First-principles data

- Rb2TlRhF6 in Fm-3m: r²SCAN per-atom electron population of the occupied Rb(4p) states 6.0, mean energy of the filled rubidium 4p states measured from the valence band edge -10.19 eV, per-atom electron population of the occupied Tl(6s) states 1.8, mean energy of the filled thallium 6s states measured from the valence band edge -2.87 eV, per-atom electron population of the occupied Tl(6p) states 0.4, mean energy of the filled thallium 6p states measured from the valence band edge -5.20 eV